DFT results

reactant adduct in the vapor-phase protolysis step Ga(CH3)(OH)2 + H2O → Ga(OH)3 + CH4, singlet by ωB97X-D3(BJ) => r(Ga–C) of the scissile bond 1.96 Å, Mayer bond order of the reaction's scissile Ga–C bond 1.07, r(H–O) of the scissile bond 0.97 Å, Mayer bond order of the reaction's scissile H–O bond 0.96, Ga–O separation for the bond created by the reaction 2.19 Å, Mayer bond order of the Ga–O bond formed in the reaction 0.34